Within r2SCAN+rVV10, against HSE06's band edges, Be on Al's site in AlRhBr2Cl4 (space group P-1) is found to have an acceptor ionization energy of 1.35 eV and a trap depth of the deepest defect level, relative to the nearest band edge of 1.14 eV. Interstitial H in AlWO4F (space group C2/c) was studied in r2SCAN, against HSE06's band edges, where its acceptor ionization energy equals 4.68 eV and its formation energy of interstitial H⁺ with the Fermi level at the valence band maximum (H₂ gas reference) equals -2.37 eV. A Li-on-Be substitution in tetragonal ordered BeSe₀.₅S₀.₅ (space group I4̄2d) was studied in r2SCAN, against HSE06's band edges, where its acceptor ionization energy equals 0.77 eV and its trap depth of the deepest defect level, relative to the nearest band edge equals 0.77 eV. Within r2SCAN+rVV10, against HSE06's band edges, a N-on-O substitution in rhombohedral Ge₂O₃ (space group R3̄) is found to have an acceptor ionization energy of 1.19 eV and a depth of the deepest nitrogen defect level of 1.19 eV. Sb on Te's site in Mg2Zn2Te3Se (space group P-4m2) was studied in r2SCAN, against HSE06's band edges, where its acceptor ionization energy equals 0.74 eV and its trap depth of the deepest defect level, relative to the nearest band edge equals 0.74 eV. Within r2SCAN+rVV10, against HSE06's band edges, a Be-on-Al substitution in orthorhombic AlPoAt (space group Pnma) is found to have an acceptor ionization energy of 0.49 eV, a trap depth of the deepest defect level, relative to the nearest band edge of 0.49 eV and a classical capture barrier of 1.77 eV. A B-on-Si substitution in tetragonal InAgSiS₄ (space group I4̄) was studied in r2SCAN, against HSE06's band edges, where its acceptor ionization energy equals 0.78 eV, its trap depth of the deepest defect level, relative to the nearest band edge equals 0.78 eV, its acceptor PL peak energy equals 1.44 eV and its classical capture barrier equals 0.76 eV. Within r2SCAN, against HSE06's band edges, a Li-on-Mg substitution in tetragonal magnesium phosphide (space group P4₂/nmc) is found to have an acceptor ionization energy of 0.62 eV, a trap depth of the deepest defect level, relative to the nearest band edge of 0.62 eV, an acceptor PL peak energy of 1.16 eV and a classical capture barrier of 1.01 eV. A P-on-S substitution in tetragonal ordered Cd₀.₂Zn₀.₈S (space group I4̄) was studied in r2SCAN+rVV10, against HSE06's band edges, where its acceptor ionization energy equals 1.03 eV, its trap depth of the deepest defect level, relative to the nearest band edge equals 1.03 eV, its acceptor PL peak energy equals 1.67 eV and its classical capture barrier equals 1.80 eV. Within r2SCAN, against HSE06's band edges, a N-on-Se substitution in tetragonal Cd₃Mg₄Se₂S₅ (space group I4̄m2) is found to have an acceptor ionization energy of 0.64 eV and a trap depth of the deepest defect level, relative to the nearest band edge of 0.64 eV. Within r2SCAN, against HSE06's band edges, a P-on-S substitution in tetragonal BeAgLiSiS₄ (space group I4̄) is found to have an acceptor ionization energy of 1.55 eV, a trap depth of the deepest defect level, relative to the nearest band edge of 1.55 eV, an acceptor PL peak energy of 1.89 eV and a classical capture barrier of 2.53 eV. A Si-on-P substitution in chalcopyrite ZGP (space group I4̄2d) was studied in r2SCAN, against HSE06's band edges, where its acceptor ionization energy equals 0.25 eV, its trap depth of the deepest defect level, relative to the nearest band edge equals 0.25 eV, its acceptor PL peak energy equals 1.49 eV and its classical capture barrier equals 3.63 eV.